Within r2SCAN meta-GGA, interstitial oxygen near the interface between amorphous HfO2 and the underlying amorphous InGa3Zn2O8 (6.3 Å into the amorphous InGa3Zn2O8 from interface 1, bonded to 1 Ga + 1 O at charge +1, bonded to 1 Ga + 1 In + 2 Zn at charge -2) (remark: one site in one model; the glass itself may hold the carrier; not converged with the cell's size; the same calculation in HSE06 missed its lab check) is found to have a transition level above valence band of amorphous InGa3Zn2O8 (0/-2) of 1.11 eV.

interstitial oxygen near the interface between amorphous Al2O3 and the underlying amorphous InGa3Zn2O8 (5.8 Å into a-InGa3Zn2O8 from interface 1, q = +2: 1 O neighbours, q = -2: 1 Ga + 2 In + 1 Zn neighbours) was studied in HSE06 hybrid DFT (remark: one site in one model; the defect moves or rebonds away from this site; this method missed its lab check), where its transition level above valence band of amorphous InGa3Zn2O8 (+1/0) equals 1.14 eV, its transition level below conduction band of amorphous InGa3Zn2O8 (+1/0) equals 1.72 eV, its transition level above valence band of amorphous Al2O3 (+1/0) equals 0.73 eV and its transition level below conduction band of amorphous Al2O3 (+1/0) equals 4.71 eV.